First-principles data

- bare monoclinic ZrO2(001), ordered monolayer of the carboxylic acid C9H18O2 (R-COOH → RCOO* + H*, R = octyl, H* on a surface anion), 3.73 molecules per nm², 1 per cell: BEEF-vdW on rev-vdW-DF2 geometries (remark: this kind of calculation missed its lab check; such changes were mostly too negative; the surface may rebuild to a lower form; includes a rearrangement of the surface) coating-induced work function change Δφ from the vacuum level shift under flat-band conditions -1.59 eV
- a-HfO₂/ML-MoS₂, S atom (bonded to 3 Hf at 2.48 to 3.02 Å; 0.6 Å from the defect's centre; 0.5 Å into the amorphous HfO2 from the interface) at an O vacancy (charge 0; 1.1 Å into the amorphous HfO2 from the interface) in a stack: r2SCAN ΔSCF on HSE06+D3(BJ) geometries (remark: atoms' shifts narrowly missed their lab check; one small model of the interface; includes a wider rearrangement of the stack; atoms move off their sites; includes this model's interface dipole) sulfur 2p binding-energy shift relative to the mean line inside defect-free monolayer MoS₂ -2.23 eV
- the gas-phase dissociative ionization e⁻ + MgCp(CF3) → MgCp + CF3⁺ + 2 e⁻: ωB97M-V//ωB97X-D3(BJ) (remark: not checked against measurements) thermochemical threshold at 0 K 12.05 eV
- OH⁻-induced rupture of the Ge–Ge bond in the model germanium cluster Ge(GeH₃)₂(OH)-GeH₃ in water with N(CH₃)₄⁺ present, 3 further explicit waters, etchant at 1 mol/L, its parts already together, direct path with no adduct: ωB97M-V/SMD//B3LYP-D4 (remark: this method missed its lab check; ωB97M-V's barriers for Ge and SiGe are far above those from measured etch rates) gas-phase electronic energy term in the Gibbs free energy barrier ΔG‡ at 25 °C -25.8 kJ mol⁻¹, implicit solvation term in ΔG‡ (25 °C) 42.7 kJ mol⁻¹, zero-point energy contribution to the Gibbs free energy of activation at 25 °C -2.9 kJ mol⁻¹, ΔH_therm contribution to ΔG‡(25 °C) -0.7 kJ mol⁻¹, −TΔS‡ at 25 °C 60.1 kJ mol⁻¹
- cyclo[CH₂CH₂CH₂CHCHCH]* → chd* + H* on Ir(100), chd: 1,3-cyclohexadiene: RPBE//rev-vdW-DF2 (remark: not checked against measurements) reaction energy with each species adsorbed separately -0.42 eV
- gas-phase protolysis Mo(N(CH3)2)4 + (CH3)3CNH2 → Mo((CH3)3CNH)(N(CH3)2)3 + HN(CH3)2: PBE0-D3(BJ)//ωB97X-D3(BJ) (remark: the same calculation in ωB97M-V missed its lab check on activation energies; part of the path wasn't followed, so the barrier may be higher) Δ‡H at 298 K (singlet PES, referenced to separated reactants) 73.8 kJ mol⁻¹
- InGaZnO₄ (amorphous, quench rate = 3 K/ps), O atom (of a hydroxyl; neighbours Zn at 1.90 Å (which has 4 O), Zn at 1.95 Å (4 O), Zn at 2.03 Å (5 O); H at 1.032 Å; 1.03 Å from the defect) at interstitial H (charge +1; as a hydroxyl; nearest metals Zn at 2.3 Å, Zn at 2.4 Å, Zn at 2.5 Å, Ga at 2.6 Å and In at 2.9 Å): r2SCAN meta-GGA (remark: not checked against measurements; a learned potential made the glass; includes a lasting rearrangement of the glass; without the cell's charged background, about 0.2 eV higher per unit of positive charge; with the core hole its sign may differ) initial-state O 1s core-level binding energy shift relative to the O average in the defect-free film 0.60 eV, ΔEB(O 1s, initial state) with respect to the same site in the defect-free cell 0.97 eV
- bare rutile GeO2(110), ordered monolayer of the sulfonic acid C10H5F17O3S (R-SO3H → RSO3* + H*, R = 1H,1H,2H,2H-perfluorodecyl, H* on a surface anion): r2SCAN+rVV10 on rev-vdW-DF2 geometries (remark: not checked against measurements; sensitive to the slab's thickness; a small difference, which magnifies errors) grafting energy per additional molecule between grafting densities of 2.24 and 2.80 nm⁻² (negative = favourable) -3.5 eV, grafting energy per additional molecule between grafting densities of 2.80 and 3.74 nm⁻² (negative = favourable) -1.7 eV
- P substituting for Sc at the coincidence interface of Al3Sc(111) with N-terminated TiN(111), one solute atom per 0.87 nm², matched at 1:4 surface cells, rotated by 0°, TiN strained by -3.4% and -3.4%: RPBE (remark: the same calculation in r2SCAN missed its lab check; an idealized interface, with no sites tried inside the TiN; the conductor would break within itself first) Δ(2γ_int) per solute atom in the Rice-Wang model, solute on the Al₃Sc fracture surface (negative = embrittling) -0.25 eV
- clean (100) surface of germanium with p(2×2) ordering of buckled dimers, C atom (bonded to 3 C) of intact adsorbed Ru(EtCp)2, coverage 0.78 per nm²: r2SCAN ΔSCF on r2SCAN+rVV10 geometries (remark: not checked against measurements; partly dissociated, with a bond stretched by over 18%; less sure, as electrons probably drifted into a level that the hole pulls down) core-level C 1s binding-energy shift (relative to C bonded to 3 C and Ru in gaseous Ru(EtCp)2) -0.62 eV, final-state (screening) part of the C 1s shift (relative to C bonded to 3 C and Ru in gaseous Ru(EtCp)2) -2.32 eV
- an N vacancy near the interface of Al2SiO5 on GaN(0001), 0.8 Å into the GaN from interface 2, the N face, (000-1), of GaN against Al2SiO5, at a site bonded to 3 Ga + 1 Si: HSE06 hybrid DFT (remark: one site in one model; one charge is only metastable; not converged with the cell's size; this method missed its lab check) trap energy ET − EV for the -2/-3 transition, with respect to the GaN valence band 4.46 eV, E_CBM(GaN) − ε(-2/-3) -1.25 eV, -2/-3 trap level above the valence band edge of amorphous Al₂SiO₅ 5.41 eV, thermodynamic transition level (-2/-3), energy below the conduction band minimum of amorphous Al₂SiO₅ 0.31 eV
- 2×1-reconstructed Si(001), otherwise H-terminated, reaction AsHC(CH3)3* → AsH2* + CH2C(CH3)2(g) (β-hydride elimination; the group's β H atom goes to the As atom that bore the alkyl) at the two atoms of one dimer (Si-AsHC(CH3)3 and Si-H), 2.36 nm² cell: HSE06-D3(BJ)//r2SCAN+rVV10 with a ωB97M-V cluster correction (remark: not checked against measurements) ΔE to the non-interacting products (reaction energy) 1.13 eV, ΔEr to the adsorbed product state, prior to desorption 0.89 eV, E_des of the gaseous product 0.24 eV
- disilicon dinitride oxide, recoiling Si atom, sinoite structure, axes c < b < a, bonded to 3 N and 1 O, 200-atom cell at 0 K, kicked about 3° off the line of one of its bonds, towards that neighbour, 3° from pointing at a bonded neighbour, 97° from the c axis, on a line that passes 0.1 Å from the O atom 1.6 Å ahead, one trajectory after a recoil of 32.6 eV: HSE06 on r2SCAN geometries (remark: not checked against measurements) excess energy of the relaxed damaged cell over the undamaged cell 7.29 eV
- Rh (Fm-3m), Os migration by the vacancy mechanism, on Rh's site, paired with a vacancy of Rh: RPBE on r2SCAN geometries local magnetic moment on Os in the transition state 0.41 Bohr magnetons
- Al2O3 on 4H-SiC(0001), Al atom (bonded to 1 O at 1.82 Å, 1 C at 2.04 Å and 2 Al at 2.49 to 2.52 Å; 1.2 Å from the defect's centre; 1.2 Å into the amorphous Al2O3 from the interface at the C face (000-1) of 4H-SiC) at an O vacancy (charge -2; 1.8 Å into the amorphous Al2O3 from the interface at the C face (000-1) of 4H-SiC) in a stack: HSE06 ΔSCF (remark: atoms' shifts narrowly missed their lab check; one small model of the interface; the frozen core made Al's shifts 12% off in test molecules) Al 2p chemical shift relative to the same atom in the absence of the defect -3.37 eV
- a-In-Zn-O (cation ratio In:Zn = 2:1), O atom (bonded to 3 In; to 3 In and 1 Zn without the defect; 2.61 Å from the defect) at an O vacancy holding two H (charge +2; as one H on metal and a hydroxyl; the missing O was bonded to 4 In; nearest metals In at 2.1 Å, In at 2.3 Å, In at 2.3 Å, In at 2.7 Å and Zn at 3.7 Å): LAK on r2SCAN geometries (remark: such values missed their lab check; a learned potential made the glass) C_Q(¹⁷O) 4.35 MHz
- [Y(C₃H₃O₄)(H₂O)₇]²⁺(aq), square antiprismatic, singlet, ligand bound by 1 carboxyl O, protonated at carboxyl O; ligand, in any protonation state: malonate: B3LYP-D4/C-PCM with 12 explicit outer waters mean length of the Y–O bonds to the ligand's carboxyl donors 2.339 angstrom, Y–water bond distance (avg.) 2.422 angstrom, no. of H-bonds donated to outer H₂O 11, H-bond count with outer waters (solute as acceptor) 4
- the aqueous reaction NH2OH + GeH(GeH3)3 → Ge(GeH3)3(ONH2) + H2, undissociated molecules at 1 mol/L in pure water, no explicit solvent: r2SCAN-D4/SMD//B3LYP-D4 (remark: checked against only a few measurements) ΔG at 25 °C 7.3 kJ mol⁻¹
- amorphous multicomponent oxide with In, Ga and Zn cations in a mole ratio of 2:3:1, O atom (bonded to 2 In and 2 Ga; to 2 In and 1 Ga without the defect; 3.69 Å from the defect) at interstitial H (charge -1; as a hydroxyl; nearest metals Ga at 2.4 Å, Ga at 2.5 Å, In at 2.6 Å, Ga at 2.8 Å and In at 3.2 Å): HSE06 on r2SCAN geometries (remark: such values missed their lab check; a learned potential made the glass; the structure isn't a minimum in HSE06; metals trap two of the electrons, and in HSE06 such forms are almost never as stable as charge +1; the sign means little, as η is near 1) C_Q(¹⁷O) 3.04 MHz
- CuAu-I ordered InGaAs2 (P-4m2), S on As's site next to a vacancy of Ga, an ordered alloy, in its lowest form at each charge: HSEsol (remark: not checked against measurements) lowest principal value of the force dipole tensor at defect charge q = -1, Fermi level at the top of the valence band (positive when it dilates the crystal) -11.5 eV, elastic dipole P_mid (intermediate eigenvalue, positive for outward expansion of the crystal), charge -1, EF = VBM -7.5 eV, highest elastic dipole principal value for the defect with charge -1, Fermi level at the top of the valence band (expansion positive) -3.0 eV
- hydroxylated monoclinic HfO₂(-111) with terminal and bridging OH densities of 2.3 and 2.3 nm⁻² respectively, band of the antisymmetric Hf-O stretch of O bonded to three Hf and Mo (mixed with the symmetric Mo-F stretch of F bonded to Hf and Mo; the 2nd highest in wavenumber of 3 such; one mode per cell) at the reacting site after the step O-MoF5* + H2O → O-MoF4(OH)* + HF (earlier: MoF6 binds at O-H and loses F as HF), 1.3 nm² cell: rev-vdW-DF2 (remark: other bonds also changed, which the equation doesn't show; the product may have lower forms) avg. bond length (stretching bonds) 2.261 angstrom
- amorphous In-Ga oxide (In:Ga = 2:1), Ga atom (neighbours O at 1.83, 1.85 and 1.87 Å; nearest metal In at 3.09 Å; 1.83 Å from the defect) with the most spin in its sphere at an O vacancy (charge +1; the missing O was bonded to 2 In and 1 Ga; nearest metals Ga at 1.8 Å, In at 2.1 Å, In at 2.3 Å, In at 3.2 Å and Ga at 3.3 Å): r2SCAN meta-GGA (remark: a learned potential made the glass; the structure isn't a minimum in HSE06; it may ionize in a larger cell; this form is never the stable one in HSE06) s contribution to the local spin moment in the PAW sphere 0.075 electrons, np↑ − np↓ within the atomic PAW sphere 0.062 electrons, d contribution to the atomic spin moment inside the PAW sphere 0.010 electrons
- β-Si3N4(0001) with 6.0 F and 6.0 NH per nm², one impact of a neutral 25 eV Ar atom, incident along the normal, on a line that passes 0.15 Å from H 0.7 Å above the top and 0.52 Å from N 0.2 Å below the top, slab at 0 K: RPBE on r2SCAN geometries (remark: not checked against measurements; the slab is thin for this impact; one trajectory, not a mean) net energy change of the relaxed slab plus any departed species at rest, relative to the pristine slab and the free projectile 1.99 eV
- adsorbed HCN on Al-terminated NiAl(100): RPBE//rev-vdW-DF2 (remark: the same calculation in rev-vdW-DF2 missed its lab check on binding energies) harmonic-oscillator adsorption free energy at 10 Pa, 200 °C -0.46 eV, harmonic-oscillator adsorption free energy at 10 Pa, 300 °C -0.19 eV, harmonic-oscillator adsorption free energy at 10 Pa, 400 °C 0.07 eV
- Ru substituting for Al at the coincidence interface of NiAl(110) with Si-terminated 3C-SiC(111), one solute atom per 1.16 nm², matched at 10:14 surface cells, rotated by 10.9°, SiC strained by 1.4% and -0.6%: r2SCAN meta-GGA (remark: not checked against measurements; an idealized interface, with no sites tried inside the SiC; includes a transfer of charge that parted faces wouldn't have) solute energy on the SiC fracture surface minus that on a substitutional site in bulk NiAl 0.63 eV
- Cu₂Al₃ (P-3m1, No. 164), free-standing 1.43 nm thick (11-20) film, 7 atomic layers, 300 K, current along [1-100]: r2SCAN meta-GGA (remark: not checked against measurements) width-normalised Sharvin conductance GSh/W 8.84 G₀/nm, conductance per unit cross-section in the ballistic limit 0.478 ×10¹⁵ S/m², ballistic G/A as a fraction of the bulk value 0.855, conductivity normalised by its bulk value at the same constant τ 0.635
- Cl transfer to the surface (SiH₂Cl₂* → SiH₂Cl* + Cl*) on the Si-terminated Mo₃Si(110) slab with a preadsorbed F layer of 14.8 atoms nm⁻², 1.35 nm² cell: r2SCAN+rVV10//rev-vdW-DF2 (remark: the same calculation in rev-vdW-DF2 missed its lab check on clean surfaces' barriers; the layer has a lower arrangement that the search missed; the surface itself rearranges; counts from the reactant's rearranged layer; the top may be too high, as its layer is in a higher form than the reactant's; may include a further rebuilding of the surface) transition-state energy referenced to the vapor-phase reactant 1.89 eV
- a-Ga-Zn-O (cation ratio Ga:Zn = 1:1), O atom (bonded to 2 Ga and 1 Zn; 3.08 Å from the defect) at an O vacancy (charge +2; the missing O was bonded to 1 Ga and 2 Zn; nearest metals Ga at 2.3 Å, Zn at 2.4 Å, Zn at 2.9 Å, Ga at 2.9 Å and Ga at 3.1 Å): LAK on r2SCAN geometries (remark: such values missed their lab check; a learned potential made the glass) C_Q(¹⁷O) 6.05 MHz
- gaseous Ta(vinyl)F4, name: tetrafluoro(vinyl)tantalum: G0W0@ωB97X-D3(BJ)//ωB97X-D3(BJ) (remark: not checked against measurements) binding energy of occupied level 13, counted from the highest, with levels of like energy grouped 17.6 eV, binding energy of occupied level 14, counted from the highest, with levels of like energy grouped 19.7 eV, binding energy of occupied level 15, counted from the highest, with levels of like energy grouped 25.0 eV, binding energy of occupied level 16, counted from the highest, with levels of like energy grouped 36.1 eV, binding energy of occupied level 17, counted from the highest, with levels of like energy grouped 36.9 eV
- La- and H-doped o-Hf₀.₅Zr₀.₅O₂ (Pca2₁), La on 3.12% of cation sites and H on 1.56% of anion sites, stress-free, one quasi-random Zr16Hf15LaO63H cell, uniform polarization reversal with oxygen crossing the cation planes, through Pbcm: DFT-LDA (remark: not checked against measurements) ferroelectric switching energy barrier 144.5 meV per formula unit, end-point energy difference of the switching path (final minus initial) at fixed dopant arrangement 0.7 meV per formula unit, spontaneous polarization Ps (half the switched charge along c) 66.3 μC/cm2
- BaZrO₃ perovskite (1 Zr_Ba + 1 Ba vacancy per 8 f.u.), lowest arrangement found, stress-free, space group Pmm2, pseudocubic axes a ≤ b ≤ c: r2SCAN+rVV10 (remark: this method missed its lab check; the cell is polar, so this may be a frozen ferroelectric's response) frequency of the a-polarised soft phonon 236 cm⁻¹, frequency of the soft mode polarized along b 223 cm⁻¹, ω_soft (E ∥ c) 69 cm⁻¹, soft-mode fraction of the ionic dielectric constant along a 0.19, soft-mode fraction of the ionic dielectric constant along b 0.24, proportion of the ionic dielectric response along c arising from the soft phonon 0.17
- Al₃Li (Pm-3m, No. 221), aluminum-site vacancy neighboring oxygen at an interstitial site (V_Al–Oᵢ): LAK + defect scattering theory (remark: not checked against measurements) Δρ0/c in the dilute limit 13.0 μΩ cm per at.%